Computed values

Calculations on a neutral vanadium monovacancy (site 2 of 3) in ordered V3W0.5Mo0.5 (P4/mmm, #123) (cell size N_atoms = 32) with r2SCAN yield a density of states within about 0.4 eV of the Fermi energy of 1.309 states/eV per atom.
With r²SCAN+D3(BJ), we obtain for a Nb atom occupying a vanadium lattice site in 1T-Se2V (P-3m1, #164) (on 1 of 9 sublattice sites) a density of states within about 0.4 eV of the Fermi energy of 0.498 states/eV per atom, a degree of spin polarisation around E_F of 73.62 %, a net spin magnetic moment per cell of 9.531 μB and a largest single-site spin moment (m_max) of 1.397 μB.
Calculations on the neutral H interstitial in NiAs-type AlP (P63/mmc, #194) (cell size N_atoms = 48) with PBEsol yield a density of states within about 0.4 eV of the Fermi energy of 0.141 states/eV per atom.
Calculations on a Ge atom occupying an Al lattice site (site 2 of 3) in Al6Fe (Cmcm, #63) (on 1 of 24 sublattice sites) with optB88-vdW yield a density of states within about 0.4 eV of the Fermi energy of 0.355 states/eV per atom.
Calculations on an Al atom occupying a Sn lattice site (14-fold site) in Nb4Sn3 (I4/mmm, #139) (on 1 of 15 sublattice sites) with r²SCAN+rVV10 yield a density of states within about 0.4 eV of the Fermi energy of 0.530 states/eV per atom.
Calculations on a Mo atom occupying a Sc lattice site in SbSc2Te (R-3m, #166) (on 1 of 14 sublattice sites) with LDA yield a density of states within about 0.4 eV of the Fermi energy of 0.573 states/eV per atom.
Calculations on Ru2IrCo4 (Cm) with r2SCAN yield a density of states within about 0.4 eV of the Fermi energy of 1.032 states/eV per atom, a degree of spin polarisation around E_F of -29.96 % and a largest single-site spin moment (m_max) of 1.958 μB.
Calculations on an Al atom occupying a Zn lattice site in Sr4Zn (Pm-3m, #221) (on 1 of 8 sublattice sites) with HSE06 yield a density of states within about 0.4 eV of the Fermi energy of 1.119 states/eV per atom.
With BEEF-vdW, we obtain for a Fe atom occupying an Ir lattice site in CoGa2Ir (Fm-3m, #225) (on 1 of 8 sublattice sites) a density of states within about 0.4 eV of the Fermi energy of 0.495 states/eV per atom, a degree of spin polarisation around E_F of 6.76 % and a largest single-site spin moment (m_max) of 0.619 μB.
Calculations on Bi2Cu2LaO4S2 (C2/m, #12) with HSE06+D3(BJ) yield a density of states within about 0.4 eV of the Fermi energy of 0.243 states/eV per atom.
With MS-B86bl, we obtain for a neutral Se monovacancy in CS4Se3Y8 (R-3m, #166) (cell size N_atoms = 32) a density of states within about 0.4 eV of the Fermi energy of 0.352 states/eV per atom.
Calculations on a neutral O monovacancy (next to 1 Fe and 1 Ta) in Ba2FeO6Ta (P4/mmm, #123) (cell size N_atoms = 30) with r2SCAN (remark: not the ground state; doubtful: the run may have ended in a false, metastable or unconverged electronic or spin state) yield a density of states within about 0.4 eV of the Fermi energy of 0.157 states/eV per atom, a degree of spin polarisation around E_F of -52.78 %, a net spin magnetic moment per cell of 12.4 μB and a largest single-site spin moment (m_max) of 3.723 μB.
With r2SCAN, we obtain for Y substituting for La (12-fold site) in MgLaSn2 (I-42m) (1 in 8) a density of states within about 0.4 eV of the Fermi energy of 0.270 states/eV per atom.
With PBEsol, we obtain for a Fe atom occupying a Cu lattice site in AgCuLaY (P4mm, #99) (on 1 of 8 sublattice sites) a density of states within about 0.4 eV of the Fermi energy of 0.885 states/eV per atom.
Calculations on Al2Ni2Zn (P-3m1, #164) with SCAN+rVV10 yield a density of states within about 0.4 eV of the Fermi energy of 0.414 states/eV per atom.
Calculations on a Pb atom occupying a Sb lattice site (5-fold site) in Ir4MgSb3Sr2 (P-4m2, #115) (on 1 of 12 sublattice sites) with r²SCAN-L yield a density of states within about 0.4 eV of the Fermi energy of 0.511 states/eV per atom.
With r2SCAN, we obtain for a neutral Zr monovacancy in MgPd9Zr2 (P4/mmm, #123) (cell size N_atoms = 24) a density of states within about 0.4 eV of the Fermi energy of 0.743 states/eV per atom.
With r²SCAN+SOC, we obtain for a neutral Sr monovacancy in Al3AuSr2Zn4 (P-4m2, #115) (cell size N_atoms = 40) a density of states within about 0.4 eV of the Fermi energy of 0.388 states/eV per atom.
With r2SCAN, we obtain for a Cd atom occupying a Ti lattice site (15-fold site) in hexagonal Si3Ti5 (on 1 of 20 sublattice sites) a density of states within about 0.4 eV of the Fermi energy of 0.637 states/eV per atom.
Calculations on a neutral Sc monovacancy in InIr2Sc (P4/mmm, #123) (cell size N_atoms = 32) with HISS yield a density of states within about 0.4 eV of the Fermi energy of 0.281 states/eV per atom.
With BEEF-vdW, we obtain for Li2ScMnSe4 (P2/m) a density of states within about 0.4 eV of the Fermi energy of 0.222 states/eV per atom, a degree of spin polarisation around E_F of 90.35 % and a largest single-site spin moment (m_max) of 3.770 μB.
Calculations on SeV2 (P4/nmm, #129) with r²SCAN+rVV10 yield a density of states within about 0.4 eV of the Fermi energy of 0.752 states/eV per atom.
Calculations on Ca2Pd3AuGa4 (P-4m2) with r2SCAN yield a density of states within about 0.4 eV of the Fermi energy of 0.493 states/eV per atom.
Calculations on the neutral N interstitial in Fe3Mn5 (Cmmm, #65) (cell size N_atoms = 32) with r2SCAN (remark: doubtful: the cell may not be fully relaxed) yield a density of states within about 0.4 eV of the Fermi energy of 0.943 states/eV per atom, a degree of spin polarisation around E_F of -11.54 %, a net spin magnetic moment per cell of 97.37 μB and a largest single-site spin moment (m_max) of 3.394 μB.
Calculations on a neutral C-on-N antisite in Nb6C3N (R3) (40-atom cell) with HSE06 yield a density of states within about 0.4 eV of the Fermi energy of 0.373 states/eV per atom.
Calculations on a neutral W monovacancy (next to 4 S and 2 Se) in S4Se4TaW3 (Imm2, #44) (cell size N_atoms = 24) with rev-vdW-DF2 yield a density of states within about 0.4 eV of the Fermi energy of 0.234 states/eV per atom.
Calculations on a neutral As monovacancy in AsSb3Te3 (C2/m, #12) (cell size N_atoms = 42) with HSE06+D3(BJ) yield a density of states within about 0.4 eV of the Fermi energy of 0.197 states/eV per atom.
With PBEsol, we obtain for a neutral Nb monovacancy (site 2 of 4) in IrNb6W (Amm2, #38) (cell size N_atoms = 32) a density of states within about 0.4 eV of the Fermi energy of 0.722 states/eV per atom.
With r²SCAN+rVV10, we obtain for Co8N (Fm-3m, #225) a density of states within about 0.4 eV of the Fermi energy of 0.828 states/eV per atom, a degree of spin polarisation around E_F of -66.90 % and a largest single-site spin moment (m_max) of 2.088 μB.
Calculations on Co3Cu4Ni (Fmm2, #42) with r2SCAN yield a density of states within about 0.4 eV of the Fermi energy of 0.774 states/eV per atom, a degree of spin polarisation around E_F of -61.57 %, a largest single-site spin moment (m_max) of 1.991 μB and an enthalpy of mixing ΔH_mix from the Pmma end members NiCu and CoCu of 15.65 meV/atom.
Calculations on neutral antisite Co on the Hf sublattice in Co2Hf (Fd-3m, #227) (cell size N_atoms = 24) with WC yield a density of states within about 0.4 eV of the Fermi energy of 1.347 states/eV per atom, a degree of spin polarisation around E_F of -33.46 %, a net spin magnetic moment per cell of 11 μB and a largest single-site spin moment (m_max) of 1.113 μB.
With r²SCAN+SOC, we obtain for a neutral Cu monovacancy in CuPtZr4 (P4/mmm, #123) (cell size N_atoms = 24) a density of states within about 0.4 eV of the Fermi energy of 0.720 states/eV per atom.